[r2SCAN meta-GGA] Rh3Bi4 (C2/m, monoclinic), (20-1) face: specific surface energy = 0.7 J/m2
[r2SCAN meta-GGA] Mn2Co2Ni2SnGe (Amm2, orthorhombic), (001) face: specific surface energy = 1.4 J/m2
[r2SCAN meta-GGA] Cd2TiSn2O8 (C2/m, monoclinic), (31-1) face: specific surface energy = 0.8 J/m2
[r2SCAN meta-GGA] L10 TiAl, (101) face: specific surface energy = 1.8 J/m2
[r2SCAN+rVV10] LaCuSb2 (P4/nmm, tetragonal), (111) face: specific surface energy = 1.0 J/m2
[r2SCAN meta-GGA] TaCoB3 (Cmcm, orthorhombic), (101) face, spin-unpolarized: specific surface energy = 2.4 J/m2
[r2SCAN meta-GGA] YPd (Cmcm), (150) surface: specific surface energy = 1.3 J/m2
[r2SCAN+rVV10] K14Zn3As6O (R-3, rhombohedral), (3-1-21) face (remark: may be polar): specific surface energy = 0.3 J/m2